Relaxed structures from a DFT study of an ordered monolayer of the phosphonic acid C6H7O3P (R-PO(OH)2 → RPO3H* + H*, R = phenyl, H* on a surface anion) on bare tetragonal SrTiO3(001), TiO2-ended

They can include metastable forms, forms that only their symmetry keeps from distorting, and reference structures, such as a clean host or a free molecule. Many lattices were held, and may come from another functional. Learned potentials proposed many of the starting structures, and made any amorphous part.

A slab (18 C, 21 H, 41 O, 3 P, 8 Sr and 12 Ti atoms), relaxed in rev-vdW-DF2 with the first 20 atoms held:
103
Lattice="5.5023 0 0 0 11.0046 0 0 0 36" pbc="T T F"
O 1.368 1.44 1.019
O 4.113 1.425 1.011
O 1.376 4.192 1.007
O 4.133 4.176 1
O 1.368 6.943 1.019
O 4.113 6.927 1.011
O 1.376 9.694 1.007
O 4.133 9.678 1
Ti 2.747 2.672 1.094
Ti 5.495 5.42 1.092
Ti 2.747 8.175 1.094
Ti 5.495 10.922 1.092
Sr 5.501 2.709 2.84
Sr 2.739 5.46 2.839
Sr 5.501 8.211 2.84
Sr 2.739 10.963 2.839
O 5.492 0.015 2.94
O 2.755 2.787 2.94
O 5.492 5.518 2.94
O 2.755 8.289 2.94
O 1.426 1.34 4.822
O 1.419 6.832 4.784
O 4.168 1.431 4.931
Ti 2.712 2.736 4.928
O 1.359 4.081 4.873
Ti 5.496 5.505 4.916
O 4.179 6.907 4.947
Ti 2.696 8.257 4.94
O 1.328 9.604 4.893
Ti 5.476 0.02 4.953
O 4.102 4.153 5.021
O 4.088 9.681 5.016
Sr 2.751 5.561 6.806
O 2.582 8.137 6.839
Sr 5.454 8.29 6.796
Sr 2.679 0.027 6.899
O 0.136 0.149 6.902
Sr 0.011 2.777 6.853
O 0.226 5.505 6.863
O 2.583 2.623 6.955
O 4.048 9.664 8.432
O 4.036 4.204 8.463
O 4.24 6.949 8.573
O 1.27 9.489 8.712
O 4.271 1.448 8.808
Ti 2.965 2.786 8.849
Ti 5.438 5.645 8.765
Ti 2.63 8.282 8.828
Ti 5.36 10.874 8.858
O 1.179 3.81 9.025
O 1.561 6.645 8.99
O 1.568 1.129 9.29
H 0.698 3.341 9.745
H 1.896 0.723 10.14
H 2.194 6.027 10.365
O 5.014 5.383 10.74
O 3.161 8.508 10.702
O 4.931 10.385 10.827
O 3.38 3.383 10.909
H 5.385 7.056 11.123
O 0.142 8.021 11.178
O 2.52 5.75 11.294
P 3.761 4.792 11.425
P 4.438 9.028 11.37
H 2.024 3.072 11.652
H 4.651 0.672 11.92
O 1.885 0.482 12.053
O 1.11 2.933 12.077
O 4.929 1.248 12.689
P 0.993 1.48 12.719
H 0.544 5.741 12.944
H 2.204 8.149 12.998
C 4.158 9.062 13.138
C 4.072 4.878 13.194
H 0.607 9.896 13.565
C 5.26 5.468 13.652
C 2.986 8.508 13.672
H 2.145 4.073 13.767
C 5.181 9.505 13.988
C 3.08 4.511 14.114
H 3.186 0.561 14.38
C 1.297 1.604 14.492
H 4.95 2.654 14.906
C 2.456 1.039 15.038
C 5.434 5.702 15.016
C 2.846 8.415 15.058
C 0.358 2.226 15.33
H 0.856 6.166 15.363
C 5.019 9.433 15.37
C 3.275 4.726 15.479
H 1.935 7.988 15.479
C 4.445 5.336 15.929
C 3.852 8.882 15.904
H 0.307 9.811 16.026
H 2.499 4.416 16.184
C 2.67 1.093 16.418
C 0.579 2.278 16.706
H 3.575 0.652 16.838
H 4.592 5.524 16.997
H 3.725 8.815 16.989
C 1.734 1.708 17.252
H 5.344 2.76 17.352
H 1.904 1.746 18.331

A slab (18 C, 21 H, 41 O, 3 P, 8 Sr and 12 Ti atoms), relaxed in rev-vdW-DF2 with the first 20 atoms held:
103
Lattice="5.5023 0 0 0 11.0046 0 0 0 36" pbc="T T F"
O 1.368 1.44 1.019
O 4.113 1.425 1.011
O 1.376 4.192 1.007
O 4.133 4.176 1
O 1.368 6.943 1.019
O 4.113 6.927 1.011
O 1.376 9.694 1.007
O 4.133 9.678 1
Ti 2.747 2.672 1.094
Ti 5.495 5.42 1.092
Ti 2.747 8.175 1.094
Ti 5.495 10.922 1.092
Sr 5.501 2.709 2.84
Sr 2.739 5.46 2.839
Sr 5.501 8.211 2.84
Sr 2.739 10.963 2.839
O 5.492 0.015 2.94
O 2.755 2.787 2.94
O 5.492 5.518 2.94
O 2.755 8.289 2.94
O 1.487 1.29 4.81
O 4.236 1.505 4.9
Ti 2.747 2.704 4.943
Ti 5.496 5.463 4.92
O 1.468 6.776 4.863
O 4.231 6.999 4.859
Ti 2.749 8.199 4.932
O 1.292 9.546 4.94
Ti 5.497 10.992 4.945
O 1.252 4.044 4.954
O 4.004 4.246 4.969
O 4.043 9.744 4.988
Sr 0.005 8.223 6.793
Sr 2.71 11.002 6.811
O 0.106 0.17 6.872
O 2.654 2.642 6.891
Sr 0.021 2.726 6.895
Sr 2.79 5.506 6.888
O 5.443 5.624 6.903
O 2.719 8.11 6.873
O 4.156 9.526 8.415
O 3.967 1.265 8.702
O 4.218 4.028 8.735
O 1.448 4.165 8.658
O 1.387 9.74 8.694
Ti 0.166 5.458 8.823
O 1.257 6.984 8.814
Ti 2.59 8.368 8.828
Ti 5.288 10.881 8.831
Ti 2.896 2.807 8.861
O 3.942 6.687 9.105
O 1.168 1.45 9.272
H 3.419 6.247 9.816
H 0.656 1.982 9.93
H 2.019 0.566 10.429
O 3.119 8.798 10.679
O 4.839 10.683 10.805
O 2.796 2.836 10.891
O 0.299 5.313 10.895
H 4.941 7.753 10.94
O 2.331 0.136 11.292
H 0.201 3.745 11.327
P 3.517 10.123 11.358
O 5.281 2.86 11.601
O 0.176 7.748 11.602
O 2.39 6.484 11.7
P 0.883 6.356 11.874
P 3.772 3.181 12.004
H 3.078 5.488 12.014
O 3.734 4.656 12.41
H 1.636 8.883 13.049
H 1.51 1.554 13.054
C 3.593 9.797 13.117
H 0.037 10.661 13.467
C 3.446 2.364 13.563
C 0.556 6.022 13.625
H 4.155 7.06 13.655
C 2.476 9.164 13.685
C 2.225 1.749 13.855
C 4.67 10.176 13.921
H 2.426 4.971 13.963
C 4.892 6.503 14.238
H 5.284 3.179 14.377
C 1.497 5.328 14.403
C 4.35 2.658 14.598
C 2.437 8.911 15.055
C 1.931 1.404 15.174
C 4.618 9.929 15.295
H 0.977 0.931 15.402
H 1.572 8.398 15.485
C 4.664 6.264 15.592
C 1.269 5.103 15.762
C 4.044 2.315 15.912
C 3.507 9.304 15.861
H 5.456 10.217 15.933
H 3.743 6.626 16.05
C 2.833 1.683 16.201
H 2.016 4.557 16.343
C 0.098 5.567 16.359
H 4.754 2.549 16.71
H 3.481 9.115 16.938
H 2.589 1.408 17.231
H 5.412 5.387 17.421

A slab (18 C, 21 H, 41 O, 3 P, 8 Sr and 12 Ti atoms), relaxed in rev-vdW-DF2 with the first 20 atoms held:
103
Lattice="-5.5023 5.5023 0 -5.5023 -5.5023 0 0 0 36" pbc="T T F"
O -6.892 -4.077 1.011
O -4.134 -4.062 1.019
O -9.629 -1.311 1.007
O -6.871 -1.326 1
O -4.126 -1.31 1.007
O -1.369 -1.326 1
O -6.892 1.425 1.011
O -4.134 1.44 1.019
Ti -5.509 -0.082 1.092
Ti -8.258 2.672 1.094
Ti -2.755 2.672 1.094
Ti -5.51 5.42 1.092
Sr -5.503 -2.794 2.84
Sr -8.266 -0.042 2.839
Sr -2.763 -0.042 2.839
Sr -5.503 2.709 2.84
O -5.512 -5.487 2.94
O -8.249 -2.715 2.94
O -2.747 -2.715 2.94
O -5.512 0.015 2.94
O -6.809 -1.427 4.818
O -6.827 4.066 4.806
O -9.574 -1.319 4.894
Ti -5.537 -0.033 4.945
O -6.94 1.324 4.877
O -1.431 1.319 4.882
Ti -8.239 2.733 4.942
Ti -2.751 2.727 4.943
Ti -5.525 5.457 4.924
O -4.176 -4.068 5.007
O -4.081 -1.309 4.994
O -4.182 1.427 5.021
Sr -5.536 -2.753 6.795
Sr -8.293 -0.067 6.805
Sr -2.705 -0.015 6.84
O -8.085 -2.608 6.852
O -0.15 -0.143 6.855
O -5.759 -0.04 6.949
Sr -5.508 2.74 6.851
O -8.055 2.853 6.905
O -9.535 1.319 8.384
O -4.044 1.309 8.43
O -6.742 -3.986 8.696
O -4.267 -1.438 8.666
O -4.206 4.028 8.659
Ti -5.551 -5.361 8.812
Ti -2.946 -2.785 8.824
Ti -2.906 2.766 8.847
Ti -5.355 0.022 8.873
O -6.685 1.695 9.033
O -1.583 -1.162 9.153
O -7.052 -1.083 9.256
H -6.247 2.172 9.774
H -7.49 -0.66 10.039
H -1.997 -0.72 9.985
O -3.397 -3.16 10.724
O -10.487 0.304 10.674
O -3.124 2.312 10.728
O -4.947 0.502 10.804
O -2.542 -0.122 11.315
P -3.59 0.992 11.403
P -9.441 1.095 11.453
O -8.226 0.126 11.767
H -5.734 -2.239 12.08
H -2.588 -1.107 12.345
H -7.534 0.66 12.359
H -8.368 -2.117 12.929
C -4.657 -3.88 13.003
C -5.478 -2.748 13.016
H -4.901 3.452 13.132
O -5.791 3.876 13.071
O -2.697 -1.764 13.174
C -3.724 1.415 13.155
O -6.845 1.516 13.336
C -3.259 2.648 13.635
H -4.555 -0.489 13.708
P -6.955 2.976 13.678
C -4.2 0.469 14.07
C -5.905 -2.23 14.236
H -6.504 -1.317 14.246
H -9.174 0.11 14.181
C -9.817 0.99 14.202
C -3.315 2.929 15.008
C -4.757 -3.995 15.418
C -5.539 -2.841 15.436
H -8.485 -1.6 15.378
H -1.361 -0.185 15.372
C -4.205 0.732 15.434
C -6.974 3.16 15.467
H -7.102 1.047 15.856
C -3.775 1.975 15.909
C -1.422 -1.058 16.025
H -4.56 -0.033 16.129
C -7.068 2.042 16.305
H -5.874 -2.422 16.39
H -9.978 1.017 16.354
H -3.815 2.201 16.977
C -1.451 -0.897 17.41
C -7.105 2.205 17.69
H -1.412 0.108 17.84
C -7.043 3.487 18.244
H -7.178 1.33 18.341
H -7.068 3.614 19.329

A slab (6 C, 7 H, 19 O, 1 P, 4 Sr and 6 Ti atoms), relaxed in rev-vdW-DF2 with the first 10 atoms held:
43
Lattice="5.5023 0 0 0 5.5023 0 0 0 36" pbc="T T F"
O 1.368 1.44 1.019
O 4.113 1.425 1.011
O 1.376 4.192 1.007
O 4.133 4.176 1
Ti 2.747 2.672 1.094
Ti 5.495 5.42 1.092
Sr 5.501 2.709 2.84
Sr 2.739 5.46 2.839
O 5.492 0.015 2.94
O 2.755 2.787 2.94
O 1.452 1.312 4.778
Ti 5.474 0.014 4.942
O 4.199 1.444 4.906
Ti 2.691 2.726 4.936
O 1.335 4.078 4.911
O 4.089 4.185 5.051
Sr 2.702 0.029 6.817
Sr 5.47 2.77 6.825
O 0.182 0.169 6.881
O 2.586 2.562 6.886
O 4.087 4.162 8.394
O 4.193 1.395 8.724
O 1.351 4.056 8.718
Ti 5.324 0.002 8.827
Ti 2.742 2.922 8.827
O 1.457 1.29 9.39
H 2.062 0.686 9.875
O 3.268 3.157 10.746
O 5.097 4.98 10.743
H 0.519 2.226 10.814
P 4.508 3.742 11.436
O 0.119 2.626 11.637
C 4.028 4.229 13.088
H 5.479 0.331 13.193
H 2.429 2.773 13.213
C 2.95 3.589 13.719
C 4.669 5.313 13.708
C 4.235 0.244 14.961
C 2.524 4.029 14.972
H 4.721 1.1 15.435
H 1.672 3.544 15.456
C 3.165 5.106 15.592
H 2.819 5.457 16.567

A slab (6 C, 7 H, 19 O, 1 P, 4 Sr and 6 Ti atoms), relaxed in rev-vdW-DF2 with the first 10 atoms held:
43
Lattice="5.5023 0 0 0 5.5023 0 0 0 36" pbc="T T F"
O 1.368 1.44 1.019
O 4.113 1.425 1.011
O 1.376 4.192 1.007
O 4.133 4.176 1
Ti 2.747 2.672 1.094
Ti 5.495 5.42 1.092
Sr 5.501 2.709 2.84
Sr 2.739 5.46 2.839
O 5.492 0.015 2.94
O 2.755 2.787 2.94
O 1.348 1.406 4.846
O 1.385 4.159 4.803
Ti 2.73 2.69 4.945
Ti 0.025 5.435 4.931
O 4.107 1.38 4.998
O 4.137 4.136 4.986
Sr 0.001 2.684 6.808
Sr 2.759 5.414 6.819
O 2.53 2.845 6.869
O 0.22 5.496 6.908
O 3.961 1.32 8.418
O 4.256 4.036 8.647
Ti 2.928 2.717 8.831
Ti 0.02 5.4 8.86
O 1.102 1.742 8.97
O 1.539 4.442 9.127
H 0.645 2.2 9.708
H 2.192 5.059 10.558
O 4.956 0.39 10.712
O 3.196 2.304 10.761
P 3.702 0.984 11.385
O 2.549 5.414 11.445
C 4.136 1.35 13.08
H 2.745 3.003 13.229
H 0.163 5.323 13.171
C 5.154 0.621 13.711
C 3.508 2.414 13.745
C 0.032 0.952 15.012
C 3.893 2.737 15.046
H 0.836 0.395 15.5
H 3.417 3.575 15.56
C 4.904 2.006 15.679
H 5.213 2.271 16.693

A slab (6 C, 7 H, 19 O, 1 P, 4 Sr and 6 Ti atoms), relaxed in rev-vdW-DF2 with the first 10 atoms held:
43
Lattice="5.5023 0 0 0 5.5023 0 0 0 36" pbc="T T F"
O 1.368 1.44 1.019
O 4.113 1.425 1.011
O 1.376 4.192 1.007
O 4.133 4.176 1
Ti 2.747 2.672 1.094
Ti 5.495 5.42 1.092
Sr 5.501 2.709 2.84
Sr 2.739 5.46 2.839
O 5.492 0.015 2.94
O 2.755 2.787 2.94
O 1.438 1.326 4.776
Ti 5.48 0.006 4.941
O 4.188 1.435 4.908
Ti 2.697 2.721 4.936
O 1.344 4.09 4.906
O 4.096 4.178 5.05
Sr 2.707 0.029 6.813
Sr 5.474 2.763 6.821
O 0.187 0.167 6.881
O 2.58 2.564 6.886
O 4.093 4.156 8.385
O 4.186 1.387 8.718
O 1.359 4.064 8.73
Ti 2.747 2.923 8.831
Ti 5.322 5.5 8.827
O 1.45 1.297 9.397
H 2.058 0.68 9.86
O 3.295 3.145 10.738
O 5.083 4.98 10.743
H 0.554 2.192 10.783
P 4.548 3.713 11.43
O 0.163 2.611 11.603
H 2.983 0.38 12.428
C 4.093 4.141 13.105
C 3.268 5.264 13.285
H 5.111 2.491 14.059
C 4.472 3.364 14.206
C 2.818 0.096 14.56
H 2.175 0.969 14.694
C 4.025 3.711 15.482
C 3.196 4.821 15.659
H 4.322 3.105 16.342
H 2.842 5.084 16.659

A slab (12 C, 14 H, 54 O, 2 P, 12 Sr and 18 Ti atoms), relaxed in rev-vdW-DF2 with the first 30 atoms held:
112
Lattice="-5.5023 11.0046 0 -5.5023 -5.5023 0 0 0 36" pbc="T T F"
O -4.134 -4.062 1.019
O -6.871 -1.326 1
O -4.126 -1.311 1.007
O -1.369 -1.326 1
O -6.892 1.425 1.011
O -4.134 1.44 1.019
O -1.39 1.425 1.011
O -9.629 4.192 1.007
O -6.871 4.176 1
O -4.126 4.192 1.007
O -6.892 6.927 1.011
O -4.134 6.943 1.019
Ti -5.51 -0.082 1.092
Ti -8.258 2.672 1.094
Ti -2.755 2.672 1.094
Ti -5.51 5.42 1.092
Ti -8.258 8.175 1.094
Ti -5.51 10.922 1.092
Sr -5.503 -2.794 2.84
Sr -2.763 -0.042 2.839
Sr -5.503 2.709 2.84
Sr -8.266 5.46 2.839
Sr -2.763 5.46 2.839
Sr -5.503 8.211 2.84
O -2.747 -2.715 2.94
O -5.512 0.015 2.94
O -0.01 0.015 2.94
O -8.249 2.787 2.94
O -2.747 2.787 2.94
O -5.512 5.518 2.94
O -4.234 -1.439 4.817
O -9.703 4.032 4.818
O -4.218 4.045 4.818
O -6.965 -1.268 4.947
O -1.458 -1.281 4.916
Ti -5.507 -0.04 4.879
O -4.056 1.298 4.891
Ti -8.27 2.73 4.881
O -6.968 4.212 4.912
O -9.548 6.808 4.896
O -4.034 6.804 4.923
Ti -2.765 -2.759 4.955
O -6.799 1.471 5.034
O -1.295 1.454 5.01
Ti -2.779 2.733 4.969
Ti -5.502 5.452 4.966
O -6.813 6.972 5.012
Ti -5.492 10.968 4.953
Sr -5.509 -2.778 6.849
Sr -2.745 0.002 6.832
Sr -8.249 5.508 6.833
O -2.91 -2.57 6.878
O -5.333 -0.093 6.911
Sr -5.484 2.768 6.907
O -8.361 2.916 6.909
O -2.888 2.852 6.872
O -10.822 5.36 6.88
O -5.397 5.382 6.874
Sr -2.817 5.433 6.915
Sr -5.525 8.245 6.851
O -1.408 1.382 8.426
O -6.877 6.851 8.427
O -4.113 -4.088 8.739
O -6.766 -1.391 8.743
Ti -5.599 -0.008 8.716
O -6.885 1.371 8.727
Ti -8.264 2.656 8.715
O -6.844 9.647 8.728
Ti -0.214 0.09 8.843
O -4.123 1.387 8.841
O -6.869 4.134 8.829
O -4.144 6.994 8.752
Ti -8.168 8.043 8.846
Ti -2.849 2.712 8.931
O -4.075 4.181 8.942
Ti -5.541 5.407 8.928
O -4.109 -1.265 9.474
O -9.523 4.152 9.466
H -3.433 -0.673 9.874
H -8.932 4.828 9.865
H -4.936 -2.15 10.714
H -4.898 8.823 10.703
O -0.405 0.568 10.77
O -2.236 2.39 10.788
O -5.868 6.018 10.785
O -7.683 7.857 10.773
P -0.95 1.838 11.441
P -6.411 7.308 11.438
O -5.355 -2.533 11.549
O -5.275 8.401 11.54
H -0.92 -0.694 12.807
H -8.927 7.364 12.84
C -1.281 1.412 13.148
C -6.822 6.973 13.147
C -1.202 0.067 13.539
C -8.161 7.063 13.557
H -4.785 6.541 13.746
H -7.182 -2.056 13.779
C -1.622 2.399 14.085
C -5.827 6.608 14.066
C -1.469 -0.288 14.862
C -8.502 6.782 14.882
H -1.41 -1.338 15.161
H -9.547 6.847 15.194
C -1.88 2.037 15.406
C -6.174 6.337 15.389
C -1.806 0.695 15.794
C -7.51 6.422 15.796
H -2.143 2.805 16.137
H -5.399 6.054 16.106
H -2.013 0.415 16.83
H -7.778 6.204 16.833

A slab (12 C, 14 H, 54 O, 2 P, 12 Sr and 18 Ti atoms), relaxed in rev-vdW-DF2 with the first 30 atoms held:
112
Lattice="-5.5023 11.0046 0 -5.5023 -5.5023 0 0 0 36" pbc="T T F"
O -4.134 -4.062 1.019
O -6.871 -1.326 1
O -4.126 -1.311 1.007
O -1.369 -1.326 1
O -6.892 1.425 1.011
O -4.134 1.44 1.019
O -1.39 1.425 1.011
O -9.629 4.192 1.007
O -6.871 4.176 1
O -4.126 4.192 1.007
O -6.892 6.927 1.011
O -4.134 6.943 1.019
Ti -5.51 -0.082 1.092
Ti -8.258 2.672 1.094
Ti -2.755 2.672 1.094
Ti -5.51 5.42 1.092
Ti -8.258 8.175 1.094
Ti -5.51 10.922 1.092
Sr -5.503 -2.794 2.84
Sr -2.763 -0.042 2.839
Sr -5.503 2.709 2.84
Sr -8.266 5.46 2.839
Sr -2.763 5.46 2.839
Sr -5.503 8.211 2.84
O -2.747 -2.715 2.94
O -5.512 0.015 2.94
O -0.01 0.015 2.94
O -8.249 2.787 2.94
O -2.747 2.787 2.94
O -5.512 5.518 2.94
O -4.237 -1.478 4.825
O -9.751 4.05 4.832
O -4.216 4.015 4.84
O -6.982 -1.267 4.924
O -1.481 -1.249 4.931
O -4.01 1.284 4.922
Ti -8.274 2.724 4.944
Ti -2.764 2.73 4.883
O -6.976 4.233 4.926
Ti -5.509 5.464 4.947
O -9.535 6.785 4.915
O -4.029 6.788 4.866
Ti -5.516 10.961 4.876
Ti -2.786 -2.773 4.974
Ti -5.499 -0.051 4.975
O -6.789 1.477 5.005
O -1.271 1.495 4.991
O -6.788 6.979 5.008
Sr -2.777 5.506 6.83
Sr -5.499 -2.737 6.912
O -2.873 -2.598 6.897
O -5.358 -0.115 6.898
Sr -2.788 -0.041 6.903
Sr -5.527 2.731 6.854
O -8.417 2.874 6.859
O -2.796 2.87 6.912
O -10.91 5.448 6.9
O -5.319 5.407 6.864
Sr -8.279 5.457 6.861
Sr -5.532 8.217 6.869
O -6.956 1.343 8.445
O -6.934 6.818 8.459
Ti -2.727 2.649 8.734
O -6.725 4.069 8.652
Ti -5.529 10.937 8.723
O -4.183 -3.959 8.807
O -1.412 1.335 8.809
O -4.17 1.547 8.78
Ti -8.369 2.699 8.849
Ti -5.66 5.497 8.838
O -4.193 6.983 8.783
O -6.755 9.602 8.8
O -6.767 -1.386 8.851
Ti -5.7 0.099 8.922
Ti -8.249 8.127 8.926
O -9.463 4.322 9.06
O -3.905 -1.142 9.212
O -3.906 4.325 9.247
H -3.281 4.975 9.636
H -3.299 -0.524 9.675
H -8.856 4.942 10.403
O -7.826 2.443 10.736
O -5.936 0.67 10.836
O -6.109 5.703 10.832
O -7.742 7.714 10.817
O -8.604 5.34 11.32
H -5.774 3.919 11.394
P -7.4 6.342 11.422
P -6.622 1.876 11.494
O -5.55 3.018 11.757
H -3.562 6.074 12.237
H -6.394 8.553 12.993
C -8.477 0.709 13.149
C -7.232 1.359 13.097
C -7.151 6.536 13.184
H -7.86 4.547 13.671
C -6.614 7.732 13.68
C -7.437 5.477 14.059
H -5.542 2.089 14.231
C -6.503 1.572 14.274
H -4.451 5.274 14.408
C -3.478 5.77 14.371
C -6.373 7.87 15.046
C -7.193 5.623 15.425
H -5.955 8.803 15.431
C -8.25 0.478 15.543
C -7.016 1.131 15.495
C -6.663 6.818 15.918
H -7.421 4.799 16.105
H -6.449 1.298 16.414
H -3.147 5.64 16.501
H -6.475 6.931 16.988

A slab (12 C, 14 H, 54 O, 2 P, 12 Sr and 18 Ti atoms), relaxed in rev-vdW-DF2 with the first 30 atoms held:
112
Lattice="-5.5023 11.0046 0 -5.5023 -5.5023 0 0 0 36" pbc="T T F"
O -4.134 -4.062 1.019
O -6.871 -1.326 1
O -4.126 -1.311 1.007
O -1.369 -1.326 1
O -6.892 1.425 1.011
O -4.134 1.44 1.019
O -1.39 1.425 1.011
O -9.629 4.192 1.007
O -6.871 4.176 1
O -4.126 4.192 1.007
O -6.892 6.927 1.011
O -4.134 6.943 1.019
Ti -5.51 -0.082 1.092
Ti -8.258 2.672 1.094
Ti -2.755 2.672 1.094
Ti -5.51 5.42 1.092
Ti -8.258 8.175 1.094
Ti -5.51 10.922 1.092
Sr -5.503 -2.794 2.84
Sr -2.763 -0.042 2.839
Sr -5.503 2.709 2.84
Sr -8.266 5.46 2.839
Sr -2.763 5.46 2.839
Sr -5.503 8.211 2.84
O -2.747 -2.715 2.94
O -5.512 0.015 2.94
O -0.01 0.015 2.94
O -8.249 2.787 2.94
O -2.747 2.787 2.94
O -5.512 5.518 2.94
O -4.24 -1.474 4.827
O -9.756 4.044 4.849
O -6.988 -1.257 4.885
O -1.487 -1.241 4.925
O -1.264 1.499 4.948
Ti -8.28 2.735 4.945
Ti -2.763 2.734 4.877
O -4.213 4.006 4.864
O -6.982 4.236 4.915
Ti -5.525 5.485 4.941
O -9.532 6.783 4.926
O -4.021 6.785 4.86
Ti -5.524 10.96 4.881
Ti -2.781 -2.774 4.976
Ti -5.516 -0.061 4.979
O -4.009 1.288 5.011
O -6.779 1.477 5.006
O -6.779 6.992 4.974
Sr -5.553 2.781 6.827
O -5.365 5.436 6.837
Sr -2.818 5.539 6.816
Sr -5.467 -2.788 6.872
O -2.848 -2.615 6.885
O -5.426 -0.216 6.934
Sr -2.784 -0.063 6.932
O -8.389 2.862 6.863
O -2.635 2.908 6.922
O -10.949 5.476 6.908
Sr -8.273 5.453 6.899
Sr -5.54 8.211 6.894
O -6.949 1.273 8.459
O -6.914 6.789 8.476
Ti -0.075 -0.023 8.742
O -4.17 1.483 8.656
Ti -2.799 2.753 8.717
O -6.723 4.047 8.659
O -4.18 -3.965 8.815
O -4.193 6.992 8.759
O -6.743 9.577 8.803
Ti -5.576 0.231 8.9
O -1.438 1.318 8.891
Ti -8.399 2.727 8.872
O -3.932 4.233 8.931
Ti -5.539 5.392 8.853
Ti -8.171 8.067 8.935
O -9.463 4.314 9.073
O -6.586 -1.564 9.171
O -3.881 -1.17 9.243
H -5.957 -2.144 9.657
H -3.254 -0.601 9.739
H -8.824 4.935 10.405
O -7.797 2.433 10.725
O -5.803 0.77 10.819
O -6.046 5.661 10.812
O -7.688 7.682 10.842
O -8.541 5.306 11.326
P -7.332 6.303 11.42
P -6.606 1.881 11.513
H -5.812 3.953 11.481
O -5.621 3.067 11.905
H -3.277 5.608 11.939
C -8.363 0.34 12.924
H -6.053 8.392 12.93
C -7.27 1.217 13.036
C -7.029 6.475 13.175
C -6.341 7.608 13.635
H -7.933 4.583 13.709
H -4.288 4.623 13.977
C -3.431 5.294 14.07
C -7.397 5.463 14.072
C -6.757 1.542 14.297
H -5.913 2.23 14.378
C -6.031 7.728 14.989
C -2.915 5.617 15.328
H -5.494 8.61 15.345
C -7.333 0.987 15.442
C -7.082 5.591 15.426
C -6.402 6.722 15.884
H -7.375 4.804 16.126
H -3.367 5.19 16.227
H -6.932 1.238 16.427
H -6.158 6.82 16.944
